Computed values

We ran r2SCAN on the (111) facet of ordered PtSe<sub>0.25</sub>S<sub>0.75</sub> [P-42m, #111] and found that its surface energy is 0.9 J/m2.
We ran r2SCAN on BeAl<sub>2</sub>Se<sub>4</sub> [Fd-3m, #227] and found that its shear modulus is 50 GPa and its Young's modulus is 124 GPa.
We ran HSE06 on LiAlGe2Si5As2 [P3m1] (temperature: 300) and found that its lattice thermal conductivity along c at 300 K by the Boltzmann equation in HSE06 is 3.57 W/(m K).
When TiSnO<sub>3</sub> [P6<sub>3</sub>22, #182] is calculated with r2SCAN, the volume is 16 Å³/atom.
We ran PBEsol+U on monoclinic manganese(II) metavanadate and found that its static dielectric constant is 22.
Experiment gives SnSe (Pnma) a density of 6.18 g/cm³ (theoretical (fully dense) density) and a cohesive energy of 619 kJ/mol (heats of formation). We ran r2SCAN+rVV10 on stannous selenide (SnSe) [R-3m, #166] and found that its density is 5.71 g/cm³ and its cohesive energy is 3.50 eV/atom.
We ran r2SCAN+U on Pt<sub>2</sub>VO<sub>6</sub> [C2/m, #12] and found that its bulk modulus is 185 GPa.
When the (01-12) facet of GeSiB<sub>31</sub>As<sub>31</sub> [R3m, #160] is calculated with r2SCAN (remark: may be polar), the surface energy is 1.5 J/m2.